DFT results

| crystal | space group | system | theory | remark | result | experiment |
|---|---|---|---|---|---|---|
| Co4 Fe1 Ga2 Mn1 | #160 | R3m order with 50% unlike pairs | r2SCAN | - | mass per unit volume 8.721 g/cm3; mean nearest-neighbour (NN) spacing 2.444 Å | - |
| tungsten mononitride | #62 | - | LDA | doubtful: it includes the strain energy of another functional's geometry | ΔH_f -0.64 eV/atom | WN (δ, WC-type, P-6m2): formation enthalpy = -24.5 kJ/mol, or -0.127 eV/atom (298 K) |
| Bi3As5Te6 | Pm | +2% biaxial strain in the (001) plane | PBEsol | - | calculated bandgap 0.00 eV | - |
| Ag4 Ba1 Y1 | #216 | - | PET-OMAD-S (machine-learned potential) | - | cell volume per atom 22.5 Å³/atom | - |
| Al7 N2 P5 | #119 | on the lattice of Ga7N2P5 | r2SCAN | - | median of the energy distribution of optical transitions 5.612 eV | - |
| MgSnCSe | C2 | - | MACE-MPA-0 (machine-learned potential) | - | cell volume per atom 20.6 Å³/atom | - |
| Ag2 Al1 S2 Sc1 Te2 | #5 | - | GW (G0W0 from HSE06) | - | calculated bandgap 2.26 eV | - |
| anti-CdCl2-type caesium oxide | - | +1.5% biaxial strain in the (0001) plane | PBEsol | - | unit-cell parameter a 4.187 Å; mass per unit volume 4.532 g/cm3; mean nearest-neighbour (NN) spacing 2.837 Å; shortest center-to-vertex distance in the O coordination polyhedron 2.837 Å; distance from oxygen to the furthest atom in its first coordination sphere 2.837 Å | unstrained Cs2O (C19 (CdCl2 type), R-3m): a = 4.28 Å; unstrained Cs2O (R-3m): density = 4.65 g/cm³ |